Task: estimate the HSE06 on r²SCAN geometries result for an O atom (bonded to 1 In, 2 Ga and 1 Zn; 3.64 Å from the defect) at an O vacancy holding one H (charge +1; as H on metal; the missing O was bonded to 3 In; nearest metals In at 1.9 Å, In at 2.2 Å, In at 2.3 Å, Ga at 2.9 Å and Ga at 3.5 Å) in amorphous InGaZnO4 cooled from the melt at 3 K/ps (remark: such values missed their lab check; a learned potential made the glass).
Answer: oxygen-17 quadrupolar coupling C_Q -1.94 MHz

Task: estimate the r²SCAN result for an O atom (neighbours Ga at 1.93 Å (which has 5 O), Zn at 1.93 Å (4 O), In at 2.13 Å (5 O); 3.11 Å from the defect) at an O vacancy holding two H (charge 0; as two H on metals; the missing O was bonded to 4 In; nearest metals In at 2.1 Å, In at 2.2 Å, In at 2.6 Å, In at 2.6 Å and In at 3.3 Å) in amorphous mixed oxide of indium, gallium and zinc in the atomic proportions 4:2:3 (remark: such values missed their lab check; a learned potential made the glass).
Answer: oxygen-17 quadrupolar coupling C_Q 4.91 MHz and EFG asymmetry parameter η 0.21